Computed values

crystal, symmetry, system, theory, remark, result
the reaction Rh(C2H5)F3* → RhF3* + C2H5* on Al/Rh-terminated RhAl(110), -, -, rev-vdW-DF2, this method missed its lab check, "intrinsic activation energy of the surface step, from the adsorbed reactant 1.24 eV"
gas-phase dissociative ionization e⁻ + BH2(NMe2) → BH2⁺ + NMe2 + 2 e⁻, -, -, ωB97M-V//ωB97X-D3(BJ), not checked against measurements, 0 K thermochemical limit for the reaction 13.85 eV
TiO2 (rutile), -, "(101) film strained 25% of the way to the lattice of SnO2, space group P1", r2SCAN+rVV10, not checked against measurements; its symmetry isn't settled, average distance from Ti to its bonded neighbors 1.958 Å; minimum Ti bond distance d_min 1.904 Å; effective CN of Ti atoms 5.9; maximum Ti displacement from the ideal position 0.07 Å; maximum O displacement from the ideal position 0.01 Å
Σ21 (4-21)[11-2] symmetric tilt grain boundary in rock-salt TaC, -, -, r²SCAN, -, smallest distance between two C atoms 1.52 Å; nearest-neighbor C-Ta distance (shortest) 2.03 Å; smallest distance between two Ta atoms 2.57 Å
F on O's site in amorphous InGaZnO4 of low density (5.24 g/cm³), -, "at an O site originally bonded to Ga at 1.83 Å, Zn at 1.98 Å, In at 2.05 Å", r²SCAN, a learned potential made the glass; not checked against measurements; one site in one model, "incorporation energy of ½F2 into the O vacancy (initial charge 0, final charge +1, Fermi energy at the CBM, negative if exothermic) -4.06 eV; incorporation energy of ½F2 into the O vacancy (initial charge +2, final charge +1, Fermi energy at the CBM, negative if exothermic) -4.63 eV"
α-cristobalite SiO2(101) with 4.9 single silanols per nm², -, "Al atom (bonded to H and 2 C, and to O of the surface) of intact adsorbed AlHMe2, coverage 0.61 per nm²", r2SCAN+rVV10, -, d(Al–H) 1.65 Å; shortest Al-C bond distance 1.95 Å; length of the longest aluminum–carbon bond 1.96 Å; r(Al_ads–O_surf) 1.97 Å; Δz above the uppermost heavy atom of the adsorbate-free surface 1.5 Å
the gas-phase reaction InCl2I → InClI + Cl, -, -, r2SCAN-D4//PBE0-D3(BJ), not checked against measurements, bond-breaking enthalpy at 298 K 349.0 kJ mol⁻¹
SiI3N(C(CH3)(NCH3))(CH3) on NiSi2(111) with Si termination, -, -, RPBE//rev-vdW-DF2, "the same calculation in rev-vdW-DF2 missed its lab check; a lower, chelated state may have been missed", "adsorption energy E_ads (negative = bound) 1.06 eV; ΔE_form against gas-phase CH4, NH3, SiH4, HI and H2 4.36 eV"
reaction Pt(CH3)2(cod)* → Pt(CH3)2* + cod* on Si-terminated PtSi(011) (axes b < a < c), -, "cod: 1,5-cyclooctadiene", harmonic transition-state theory on rev-vdW-DF2, this method missed its lab check on barriers; a pose with a barely broken bond is lower; it probably has a faster way to split; DFT didn't follow the whole path; the saddle is mainly another motion than the bond's breaking, "common logarithm of the rate constant of the back reaction in s⁻¹ per site, at 300 °C and unit coverages -4.5"
gas-phase dissociation Ir(CNMe) → Ir + CNMe, -, CNMe: methyl isocyanide, CCSD(T)//ωB97X-D3(BJ), not checked against measurements; some of this molecule's thresholds have a large triples correction, BDE(0 K) 2.76 eV
wurtzite gallium nitride, P63mc, "Ga-site Mo, charge +1, 2 unpaired electrons", PBEsol, "from a small supercell, whose images affect the defect strongly", shortest Mo–N distance around Mo (×3) 1.97 Å; harmonic molybdenum–nitrogen stretch constant for the 3 closest nitrogen atoms 11.9 eV/Å²; interatomic distance r(Mo–N) to the 4th closest N atom 2.01 Å; k_stretch(Mo–N) for the 4th nearest N 10.2 eV/Å²
chlorine-covered silicon (001)-2×1 surface with its in-plane lattice parameter changed by +1.5%, -, "reaction C (second layer) + Si (top layer) → C (top layer) + Si (second layer) (direct exchange between the top two layers; the two bonded atoms swap places directly, with no adatom or vacancy to help), 2.44 nm² cell", transition-state theory on r2SCAN+rVV10, not checked against measurements, base-10 logarithm of the barrier-crossing rate constant in s⁻¹ at 400 °C -7.2; base-10 logarithm of the barrier-crossing rate constant in s⁻¹ at 600 °C -2.5; base-10 logarithm of the barrier-crossing rate constant in s⁻¹ at 800 °C 0.5; base-10 logarithm of the barrier-crossing rate constant in s⁻¹ at 1000 °C 2.5
"H⁻ formation from gaseous SnH3I by electron-induced ion-pair dissociation, leaving SnH2I⁺", -, -, CCSD(T)//ωB97X-D3(BJ), not checked against measurements, 0 K thermochemical limit for the reaction 9.91 eV
the gas-phase reaction SeEt2 → SeHEt + C2H4, -, -, transition-state theory on CCSD(T)//PBE0-D3(BJ), not checked against measurements, log10(k∞/s⁻¹) at 200 °C -14.1; log10(k∞/s⁻¹) at 300 °C -9.2; log10(k∞/s⁻¹) at 400 °C -5.7
surface dissociation of adsorbed N2 to 2 adsorbed N atoms on the silicon-terminated (10-12) facet of NbSi2, -, -, RPBE//rev-vdW-DF2, not checked against measurements; the surface itself rearranges, reaction energy at infinite separation of the adsorbed species -1.44 eV
gas-phase ion-pair formation e⁻ + AlMe2Ph → AlMe2⁺ + Ph⁻ + e⁻, -, -, CCSD(T)//ωB97X-D3(BJ), not checked against measurements, 0 K thermochemical limit for the reaction 9.14 eV